First-principles data

* Mg₃SSe₂ [P-3m1]: r²SCAN+rVV10 magnetic moment 0.00 Bohr magnetons per atom
* B₂Br₃CdDy₃F₂H₈O₂ [P3]: r²SCAN+rVV10 (remark: 4f moments left out) magnetic moment 0.00 Bohr magnetons per atom
* CsKSi₂ [I4₁/acd]: r²SCAN magnetic moment 0.00 Bohr magnetons per atom
* Ba₂MoNi₈O₃₂Sr₂V₇ [C2]: r²SCAN+U magnetic moment 0.00 Bohr magnetons per atom
* B₄Ti₃ [Immm]: r²SCAN magnetic moment 0.00 Bohr magnetons per atom
* GeKPd₂ [P6₃/mmc]: r²SCAN magnetic moment 0.00 Bohr magnetons per atom
* Hg₅Pd₄Sb [Cmmm]: r²SCAN magnetic moment 0.00 Bohr magnetons per atom
* 6H-MnO₃Sr: HSE06 magnetic moment 0.00 Bohr magnetons per atom
* Al₄Au₃Pt₃Zn₂ [P-3m1]: revTPSS magnetic moment 0.00 Bohr magnetons per atom
* AsFeO₄₈Si₂₂ [P1]: r²SCAN (remark: the magnetic order is undecided) magnetic moment 0.07 Bohr magnetons per atom
* As₂Cu₃Mn [P4mm]: r²SCAN (remark: the magnetic order is undecided) magnetic moment 0.71 Bohr magnetons per atom
* CaCu₂O₄ [I4₁/a]: HSEsol magnetic moment 0.00 Bohr magnetons per atom